Simulation summary

Crystal, System, Theory, Remark, Result
MoO(OH)* + H* → MoO* + H2O* step on the (321) surface of Mo, -, r2SCAN+rVV10//rev-vdW-DF2, this method puts whole depositions too far uphill, reaction energy (each species adsorbed separately) 1.34 eV
"Ru (0001), bare", "reaction Hf(NMe2)4 → C8H23HfN4* + H* (by C-H scission; Hf(NMe2)4 = tetrakis(dimethylamido)hafnium) at a full inhibitor layer of ethanethiol (bound by EtSH → C2H5S* + ½ H2; 6.3 per nm²), slab cell with a surface area of 1.57 nm²", r2SCAN+rVV10, "not checked against measurements; a product has no bond to the surface, and might desorb", reaction energy (from the separated reactants to the adsorbed products) 0.60 eV
amorphous SiO2 with an OH coverage of 4.1 nm⁻², "etch step (*O)3Si(OH) + HCl(g) + H2O(g) → (*O)3SiCl + H2O(g) + H2O(g) (HCl replacing OH, with H2O as the proton's relay), Si site with initial Si–O bond lengths of 1.59, 1.61, 1.64 and 1.65 Å, cell area 1.45 nm²", RPBE//r2SCAN+rVV10, "not checked against measurements; one patch of a glass that a learned potential made; one site of one small amorphous model; the surface is metastable, as it has a lower form", "reaction energy (from the separated reactants to the separated products) 0.48 eV; reaction energy (from the separated reactants to the separated products, at the best site found) 0.35 eV; reaction energy (from the separated reactants to the adsorbed products, before desorption) 0.48 eV; desorption energy of both gaseous products 0.00 eV"